formula; symmetry; functional; result
Ni2ZnGe; Fm-3m; r²SCAN; "Ni-projected mean phonon frequency 139 cm-1; Zn-projected mean phonon frequency 172 cm-1; Ge-projected mean phonon frequency 167 cm-1"
monoclinic CsTi2Cl7 (cesium titanium chloride); P21/m, No. 11; r2SCAN+U+rVV10; "Cs-projected mean phonon frequency 52 cm-1; Ti-projected mean phonon frequency 233 cm-1; Cl-projected mean phonon frequency 176 cm-1"
MnP-type PdSn; -; r²SCAN; "Pd-projected mean phonon frequency 121 cm-1; Sn-projected mean phonon frequency 125 cm-1"
rhombohedral YBiO3 (yttrium bismuth oxide); R-3, No. 148; r²SCAN; "Y-projected mean phonon frequency 189 cm-1; Bi-projected mean phonon frequency 105 cm-1; O-projected mean phonon frequency 353 cm-1"
trigonal YAl2Si2 (yttrium aluminum silicide); P-3m1, No. 164; r²SCAN; "Y-projected mean phonon frequency 131 cm-1; Al-projected mean phonon frequency 253 cm-1; Si-projected mean phonon frequency 290 cm-1"
kesterite-type Cu2ZnGeSe4; -; r²SCAN; "Cu-projected mean phonon frequency 121 cm-1; Zn-projected mean phonon frequency 144 cm-1; Ge-projected mean phonon frequency 190 cm-1; Se-projected mean phonon frequency 160 cm-1"
AuBe5-type ZrNi5; F-43m, No. 216; r²SCAN; "Zr-projected mean phonon frequency 162 cm-1; Ni-projected mean phonon frequency 197 cm-1"
orthorhombic YAlGeO5; Pbam, No. 55; r²SCAN; "Y-projected mean phonon frequency 194 cm-1; Al-projected mean phonon frequency 436 cm-1; Ge-projected mean phonon frequency 301 cm-1; O-projected mean phonon frequency 495 cm-1"
rhombohedral ordered Zr0.5Ti0.5F3; R-3m, No. 166; r2SCAN+U; "Zr-projected mean phonon frequency 247 cm-1; Ti-projected mean phonon frequency 262 cm-1; F-projected mean phonon frequency 261 cm-1"
Sc6Pd7Al16; Fm-3m; r²SCAN; "Sc-projected mean phonon frequency 183 cm-1; Pd-projected mean phonon frequency 127 cm-1; Al-projected mean phonon frequency 267 cm-1"
monoclinic Na2S2O3; P21/c, No. 14; r²SCAN; "Na-projected mean phonon frequency 164 cm-1; S-projected mean phonon frequency 426 cm-1; O-projected mean phonon frequency 484 cm-1"
tetragonal BiCoIrO6 (bismuth cobalt iridium oxide); P42nm, No. 102; r2SCAN+U; "mean phonon frequency 350 cm-1; Debye temperature from the mean lattice vibrational frequency 672 K; largest phonon band gap 67 cm-1; zero-point energy (ZPE) 65.2 meV per atom; specific isochoric heat capacity cv at T = 298 K 0.311 J/(g K)"